Simulation summary

## interstitial-type O defect near the boundary of non-crystalline HfO2 on non-crystalline InGaZnO4, site 0.7 Å deep on the a-InGaZnO4 side of interface 2, coordination 1 Hf + 1 In + 1 O for q = +1, 2 Hf + 1 In for q = -2
HSE06 results
remark: one site in one model; one charge is only metastable; the glass itself may hold the carrier; this method missed its lab check; includes rebonding
mass-weighted displacement ΔQ between the charge states (0/-1): 7.7 amu^½ Å

## h-boron nitride, point defect Si_B, total spin moment of 0 μB in the +1 charge state and 1 μB in the 0 charge state
HISS results
mass-weighted displacement ΔQ between the charge states (+1/0): 5.81 amu^½ Å
largest displacement of an atom between the charge states (+1/0): 0.83 Å

## Zn_Hf near the a-HfO2/a-InGaZn4O7 interface, z = 2.5 Å into a-HfO2 (z = 0 at interface 1), bonding neighbors: 7 O
HSE06 results
remark: one site in one model; a metastable level; this method missed its lab check; includes rebonding
mass-weighted displacement ΔQ between the charge states (0/-1): 19.2 amu^½ Å

## 3C-silicon carbide, point defect Cu_Si, total spin moment of 2 μB in the +1 charge state and 3 μB in the 0 charge state
r²SCAN results
remark: the spin is unsure
mass-weighted displacement ΔQ between the charge states (+1/0): 0.43 amu^½ Å
largest displacement of an atom between the charge states (+1/0): 0.03 Å

## wurtzite aluminum nitride (space group P63mc), point defect W_Al, total spin moment of 3 μB in the 0 charge state and 4 μB in the -1 charge state
DD-r2SCAN results
remark: the spin is unsure
mass-weighted displacement ΔQ between the charge states (0/-1): 2.96 amu^½ Å
largest displacement of an atom between the charge states (0/-1): 0.20 Å

## β-silicon nitride, nearest-neighbor Al_Si–V_N pair, at the N site with 3 Si neighbors (average distance 1.74 Å), spin moment 1 μB in the -1 charge state and 0 μB in the -2 charge state
DD-r2SCAN results
remark: the pair isn't bound at some charges
mass-weighted displacement ΔQ between the charge states (-1/-2): 1.53 amu^½ Å
largest displacement of an atom between the charge states (-1/-2): 0.20 Å

## beta-gallium(III) oxide (space group C2/m), nearest-neighbor Ti_Ga–V_O pair, Ga site with 6 O neighbours at a mean 2.00 Å and O site with 3 Ga neighbours at a mean 1.87 Å, magnetic moment 0 μ_B at q = +1 and 1 μ_B at q = 0
HSE06 results
remark: the pair isn't bound at some charges
mass-weighted displacement ΔQ between the charge states (+1/0): 2.16 amu^½ Å
largest displacement of an atom between the charge states (+1/0): 0.16 Å

## zinc-blende gallium arsenide (space group F-43m), point defect Ru_i, total spin moment of 0 μB in the +2 charge state and 1 μB in the +1 charge state
r²SCAN results
mass-weighted displacement ΔQ between the charge states (+2/+1): 2.87 amu^½ Å
largest displacement of an atom between the charge states (+2/+1): 0.13 Å